When the reaction CF2O* → CF2* + O* on Ru(0001) is calculated with optB88-vdW//rev-vdW-DF2 (remark: not checked against measurements), the reaction energy at infinite separation of the adsorbed species is -0.55 eV.
We ran PBEsol on HSE06 geometries on a vacancy of La in hexagonal La2O3 [P-3m1] (charge -2, spin 1/2, about Cs symmetry, nucleus: O with 4 La at 2.36 to 2.53 Å, 2.98 Å from the atom with the most spin) (remark: this charge is never the stable one; the state is in doubt) and found that its ¹⁷O Fermi contact term is -2.94 MHz, its ¹⁷O anisotropic HFCC A_aniso (A∥ = A_iso + 2A_aniso) is -7.37 MHz, its e²qQ/h for ¹⁷O is -1.34 MHz and its spin-up minus spin-down electron count in the atom's Voronoi cell is 0.047 electrons.
When the reaction [C11H19O2]* + HfCp(NMe2)3 → NMe2* + [C11H19O2]Hf(C5H5)(NMe2)2* (HfCp(NMe2)3 = (cyclopentadienyl)tris(dimethylamido)hafnium) at a full inhibitor layer of 2,2,6,6-tetramethyl-3,5-heptanedione (enol) (bound by Hthd → C11H19O2* + ½ H2; 1.3 per nm²) on pristine Cu(111) (1.48 nm² slab cell, gas phase at 10 Pa) is calculated with transition-state theory on rev-vdW-DF2//r2SCAN+rVV10 (remark: not checked against measurements; a product has no bond to the surface, and might desorb; from a constrained structure, not a true saddle; the top may be a constrained point on the way into the layer; with estimated vibrations), the log10 of net reaction events per site per second at 150 °C, disregarding competing reactions is -12.7, the log10 of net reaction events per site per second at 250 °C, disregarding competing reactions is -10.8 and the log10 of net reaction events per site per second at 350 °C, disregarding competing reactions is -9.5.
We ran r2SCAN-D4//PBE0-D3(BJ) on the gas-phase reaction Y(NEt2)3 + NH3 → Y(NH2)(NEt2)2 + HNEt2 (remark: not checked against measurements) and found that its ΔH_298K for the reaction is 11.8 kJ mol⁻¹.